{"formula": "HgZnSe2", "sg": "P3m1", "xc": "PET-MAD-S 1.6 (machine-learned potential)", "lowest optical phonon frequency at Γ (imaginary shown as negative) [cm^-1]": 32.57}
{"formula": "InGaPSb", "sg": "P3m1", "case": "+2.4% biaxial strain in the (0001) plane", "xc": "PBEsol", "lowest optical phonon frequency at Γ (imaginary shown as negative) [cm^-1]": 42.44}
{"formula": "SrMnS3", "sg": "P63mc", "xc": "MACE-MPA-0 (machine-learned potential)", "lowest optical phonon frequency at Γ (imaginary shown as negative) [cm^-1]": 13.32}
{"formula": "BaZrTe3", "sg": "P63/mmc", "xc": "PET-OMat-S (machine-learned potential)", "lowest optical phonon frequency at Γ (imaginary shown as negative) [cm^-1]": -53.12}
{"formula": "CsLaZr2O6", "sg": "Amm2", "xc": "SevenNet-l3i5 (machine-learned potential)", "lowest optical phonon frequency at Γ (imaginary shown as negative) [cm^-1]": -33.65}
{"formula": "In2Al2P3Sb", "sg": "Pm", "xc": "MACE-MPA-0 (machine-learned potential)", "lowest optical phonon frequency at Γ (imaginary shown as negative) [cm^-1]": 43.78}
{"formula": "NbAs", "sg": "I41md", "case": "+2.4% biaxial strain in the (001) plane", "xc": "PBEsol", "lowest optical phonon frequency at Γ (imaginary shown as negative) [cm^-1]": 145.0}
{"formula": "CdHgS2", "sg": "P3m1", "case": "-3.6% biaxial strain in (10-10), no Poisson relaxation", "xc": "PET-OMAD-S (machine-learned potential)", "lowest optical phonon frequency at Γ (imaginary shown as negative) [cm^-1]": 15.47}
{"formula": "TaSe2", "case": "ultrathin sheet, uniaxial strain of +1.5% parallel to the shortest primitive vector, no Poisson relaxation", "xc": "PBE", "lowest optical phonon frequency at Γ (imaginary shown as negative) [cm^-1]": 128.7}
{"formula": "WTiO4", "sg": "Cmmm", "xc": "revPBE", "lowest optical phonon frequency at Γ (imaginary shown as negative) [cm^-1]": 145.1}
{"formula": "marcasite-type FeSe2", "sg": "Pnnm", "xc": "MACE-MPA-0 (machine-learned potential)", "lowest optical phonon frequency at Γ (imaginary shown as negative) [cm^-1]": 113.1}
{"formula": "GaAl2N2Sb", "sg": "P3m1", "xc": "PET-OMat-S (machine-learned potential)", "lowest optical phonon frequency at Γ (imaginary shown as negative) [cm^-1]": 33.27}